First-principles data

monoclinic Cs2Ce2VSe6 (space group C2/m, No. 12) by r2SCAN+rVV10 -> formation energy per atom -1.64 eV/atom
cubic MoFe4Ni (space group F-43m, No. 216) by r²SCAN -> formation energy per atom 0.19 eV/atom